Calculated properties

| Crystal | Symmetry | Case | Theory | Remark | Energy relative to the C2 order [meV/atom] |
|---|---|---|---|---|---|
| ordered Ta0.5Nb0.5P | #44 | - | GGA-PBEsol | - | -0.515 |
| ordered AgInSe0.5Te1.5 | #38 | - | r²SCAN+rVV10 | doubtful: it includes the strain energy of another functional's geometry | 65.92 |
| TaNb3P4 | Cc | Cc order with 38% unlike pairs | r²SCAN | doubtful: it includes the strain energy of another functional's geometry | 0.028 |
| LuScTi2O7 | #12 | - | HSE06 | doubtful: it includes the strain energy of another functional's geometry | -2.702 |
| Hf2ZrCN2 | #12 | C2/m configuration | PW91 | doubtful: it includes the strain energy of another functional's geometry | -0.878 |
| Sc3InGa2N6 | #12 | C2/m-type order, 40% pairs of dissimilar atoms | r²SCAN | - | -9.877 |
| ordered Sc0.5Ga0.5N | #12 | - | PET-MAD-S 1.6 (machine-learned potential) | - | -5.782 |
| TiIrBr6 | C2/c | - | PBE+rVV10L | doubtful: it includes the strain energy of another functional's geometry | -23.20 |